Calculations on a near-interfacial In vacancy in the Al<sub>2</sub>O<sub>3</sub>/In<sub>0.5</sub>Ga<sub>0.5</sub>As(001) heterostructure (As-terminated substrate) (2.3 Å into In<sub>0.5</sub>Ga<sub>0.5</sub>As from interface 2, lower As-terminated (001) In<sub>0.5</sub>Ga<sub>0.5</sub>As against Al<sub>2</sub>O<sub>3</sub>, site bonded to 4 As) with DFT (r2SCAN) (remark: one site in one model; the defect moves or rebonds away from this site; the same calculation in HSE06 missed its lab check) yield an effective U for charge state 0 of 0.07 eV.
Calculations on interstitial oxygen near the interface between amorphous SiO<sub>2</sub> and amorphous InGaZnO<sub>4</sub> in model 2 (6.3 Å into the amorphous InGaZnO4 from interface 2, bonded to 1 Ga + 1 In + 1 Zn at charge +2, bonded to 1 Ga + 1 In + 1 Zn at charge -2) with hybrid DFT (HSE06) (remark: one site in one model; the defect moves or rebonds away from this site; not converged with the cell's size; its depth differs with its charge; this method missed its lab check) yield an effective U for charge state -1 of -0.72 eV.
Calculations on interstitial O in amorphous In-Ga-Zn oxide (In:Ga:Zn = 1:2:1) (at a site where it rests at charge 0 as a peroxide ion, with O bonded to Ga at 1.91 Å, Zn at 1.94 Å, and O bonded to Ga at 1.87 Å) with DD-PBE0 (remark: a learned potential made the glass; not checked against measurements, and a related check on crystals missed; a single hole may be bound too weakly; one site in one model; includes a lasting rearrangement of the glass) yield an effective electron–electron correlation energy U of -0.69 eV.
Calculations on S on C's site near the interface of SiO2 on the polar faces of 4H-SiC (1.2 Å into the 4H-SiC from interface 1, the Si face, (0001), of 4H-SiC against SiO2, at a site bonded to 4 Si) with TASK (remark: one site in one model; the same calculation in HSE06 missed its lab check) yield an effective U for charge state +1 of -0.07 eV.
Calculations on interstitial oxygen close to the interface of m-HfO<sub>2</sub>(001) with amorphous SiO<sub>2</sub> (5.1 Å into the monoclinic HfO2 from interface 2, bonded to 3 Hf + 1 O at charge +2, bonded to 3 Hf at charge -2) with hybrid DFT (HSE06) (remark: one site in one model; the defect moves or rebonds away from this site; not converged with the cell's size; this method missed its lab check) yield an effective U for charge state +1 of -0.47 eV.
Calculations on N replacing O near the interface of an amorphous Al<sub>2</sub>O<sub>3</sub> layer on amorphous InGa<sub>3</sub>Zn<sub>2</sub>O<sub>8</sub> (within a-Al<sub>2</sub>O<sub>3</sub>, 0.7 Å beyond interface 1, first shell of 3 Al) with HISS (remark: one site in one model; includes a wider rearrangement of the stack; not converged with the cell's size; the same calculation in HSE06 missed its lab check) yield an effective U for charge state +1 of 0.81 eV and an effective U for charge state 0 of 0.30 eV.
Calculations on Ga_As near the interface of pseudomorphic In<sub>0.5</sub>Ga<sub>0.5</sub>As on InP(001) (1.0 Å into In<sub>0.5</sub>Ga<sub>0.5</sub>As from interface no. 1, site having 1 Ga and 3 In atoms as bonding partners) with DFT (r2SCAN) (remark: one site in one model; not converged with the cell's size; the same calculation in HSE06 missed its lab check) yield an effective U for charge state 0 of 0.45 eV and an effective U for charge state -1 of 0.42 eV.
Calculations on interstitial H near the interface of Si3N4 on GaN(1-100) (3.4 Å into the amorphous Si3N4 from interface 2, bonded to 1 N at charge +1, bonded to 1 Si at charge -1) with TASK (remark: one site in one model; the H stays a proton, with its electrons on the stack's own atoms; not converged with the cell's size; the same calculation in HSE06 missed its lab check) yield an effective U for charge state 0 of -2.12 eV.
With DFT (r2SCAN), we obtain for interstitial H near the interface of SiO2 on relaxed Si0.25Ge0.75(001) (0.4 Å into the Si<sub>0.25</sub>Ge<sub>0.75</sub> from interface 1, 2 Si neighbours at charge +1, 1 Si at charge -1) (remark: one site in one model; its rebonding leaves an atom further out short of a bond; the same calculation in HSE06 missed its lab check) an effective U for charge state 0 of -0.45 eV.
Calculations on a Si vacancy near the Si<sub>3</sub>N<sub>4</sub>/Si(001) interface (2.5 Å into Si from interface 1, 4-fold Si-coordinated site) with HISS (remark: one site in one model; includes a wider rearrangement of the stack; the carrier is trapped on other atoms nearby; its rebonding leaves an atom further out short of a bond; not converged with the cell's size; the same calculation in HSE06 missed its lab check) yield an effective U for charge state 0 of 0.15 eV and an effective U for charge state -1 of 0.49 eV.
Calculations on interstitial Si near the interface of HfO2/SiO2 on Si(001) (2.6 Å into the amorphous SiO2 from interface 1, the upper (001) face of Si against SiO2, bonded to 2 O at charge +2, bonded to 1 O + 2 Si at charge -2) with hybrid DFT (HSE06) (remark: one site in one model; includes a wider rearrangement of the stack; the defect moves or rebonds away from this site; not converged with the cell's size; this method missed its lab check) yield an effective U for charge state -1 of 0.01 eV.
With HISS, we obtain for an O vacancy in the near-interface region of amorphous Al<sub>2</sub>O<sub>3</sub> on (001)-oriented bixbyite In<sub>2</sub>O<sub>3</sub> (0.1 Å into the bixbyite In2O3 from interface 2, at a site bonded to 1 Al + 2 In) (remark: one site in one model; the same calculation in HSE06 missed its lab check) an effective U for charge state +1 of -0.73 eV.
With HISS, we obtain for interstitial O near the Al<sub>2</sub>SiO<sub>5</sub>/GaN(0001) interface (1.3 Å into the GaN from interface 2, the N face, (000-1), of GaN against Al2SiO5, bonded to 4 Ga at charge +2, bonded to 3 Ga at charge -2) (remark: one site in one model; includes a wider rearrangement of the stack; the same calculation in HSE06 missed its lab check) an effective U for charge state 0 of 1.65 eV and an effective U for charge state -1 of -0.27 eV.
With DFT (r2SCAN), we obtain for a Si vacancy near the interface of Al2O3 on Si(001) (4.6 Å into the Si from interface 2, the lower (001) face of Si against Al2O3, at a site bonded to 4 Si) (remark: one site in one model; a nearby site is lower; a lower state of another sort isn't counted; the same calculation in HSE06 missed its lab check) an effective U for charge state 0 of 0.63 eV.
With DFT (r2SCAN), we obtain for an Al vacancy near the interface of SiO2 on the polar faces of Al0.25Ga0.75N (3.1 Å into the Al0.25Ga0.75N from interface 1, the metal face, (0001), of Al0.25Ga0.75N against SiO2, at a site bonded to 4 N) (remark: one site in one model; a broken-symmetry spin state; the same calculation in HSE06 missed its lab check) an effective U for charge state 0 of 0.60 eV.
With DFT (r2SCAN), we obtain for a near-interfacial O vacancy in the Al<sub>2</sub>O<sub>3</sub>/GaAs(001) heterostructure (As-terminated substrate) (4.7 Å into amorphous Al<sub>2</sub>O<sub>3</sub> from interface 1, the upper As-terminated GaAs(001) face against Al<sub>2</sub>O<sub>3</sub>, site bonded to 2 Al) (remark: one site in one model; a lower structure may be missing; the same calculation in HSE06 missed its lab check) an effective U for charge state +1 of -0.67 eV.